Computed values

| Compound | Space group | Theory | Shear modulus [GPa] | Young's modulus [GPa] | measured |
|---|---|---|---|---|---|
| BaNiO₂ | Pnma, no. 62 | r2SCAN | 27 | 74 | - |
| hcp Zn | - | r2SCAN+rVV10 | 49 | 123 | shear modulus = 40 GPa (hcp), Young's modulus = 94 GPa (polycrystal, isotropic) |
| KCuZrSe₃ | Cmcm, no. 63 | PBEsol | 21 | 54 | - |
| CsNbWO₅F₂ | P2₁, no. 4 | r2SCAN+rVV10 | 32 | 78 | - |
| In₃AlP₄ | P4̄3m, no. 215 | r2SCAN+rVV10 | 37 | 96 | - |
| Mg₂RhAgSb₂ | P4̄m2, no. 115 | r2SCAN+rVV10 | 33 | 87 | - |
| Tl2Ta4O11 | C2221 | r2SCAN | 62 | 167 | - |
| Y₂Pt₄GaPb | P3̄m1, no. 164 | PBEsol | 37 | 102 | - |
| π-GeS | - | r2SCAN+rVV10 | 19 | 47 | - |
| Hf3Ti2Ta7Au3 | Cmmm | PBEsol | 51 | 139 | - |
| PbTcO₃ | P31c, no. 159 | r2SCAN | 48 | 121 | - |
| Rb₂Pt₂CuAg | Pmmn, no. 59 | r2SCAN | 16 | 42 | - |
| Re₃B₄ | P6₃/mmc, no. 194 | r2SCAN | 268 | 644 | - |
| BaSr3O4 | Pm-3m | r2SCAN+rVV10 | 53 | 133 | - |
| Zn₃CoSe₄ | I4̄2m, no. 121 | r2SCAN | 29 | 76 | - |
| Ti₂GeSi₃ | C2, no. 5 | r2SCAN | 115 | 271 | - |
| YPtNbO₆ | Pna2₁, no. 33 | r2SCAN | 82 | 214 | - |
| Ge₇As | P3̄m1, no. 164 | r2SCAN+rVV10 | 51 | 122 | - |
| MgCd₈TeS₈ | P3̄1m, no. 162 | r2SCAN | 37 | 96 | - |
| Mg₃Ge₃V₂O₁₂ | I2₁2₁2₁, no. 24 | r2SCAN+U | 84 | 218 | - |
| CuAlTe2 | I-42d | PBEsol | 26 | 67 | - |
| Ir₂Ga | Pmma, no. 51 | r2SCAN | 117 | 308 | - |
| Pd₄B | C2/c, no. 15 | r2SCAN | 38 | 106 | - |
| gamma-TiAl | P4/mmm, no. 123 | r2SCAN | 76 | 187 | TiAl (γ, P4/mmm): shear modulus = 70.1 GPa, Young's modulus = 175 GPa |
| Tl₆HgTcP₈O₁₆F₁₆ | C2/m, no. 12 | r2SCAN+rVV10 | 7 | 18 | - |
| NbWC | P4/nmm, no. 129 | r2SCAN | 157 | 399 | - |
| CsMgAlTe3 | C2/c | r2SCAN+rVV10 | 9 | 25 | - |
| Ti₁₀BSb₆ | P3̄1m, no. 162 | r2SCAN | 63 | 161 | - |
| normal spinel MgIn₂O₄ | - | r2SCAN | 65 | 170 | - |
| Zn₂SiS₄ | I4̄2m, no. 121 | r2SCAN | 29 | 73 | - |
| (AsH₃)(H₂S)₇(As₄S₄)₄ | P1, no. 1 | r2SCAN+rVV10 | 5 | 12 | - |
| B2O3 | C2/c | r2SCAN | 41 | 97 | B2O3 (amorphous, glass): shear modulus = 6.55 GPa (298 K), Young's modulus = 17.4 GPa (ultrasonic) |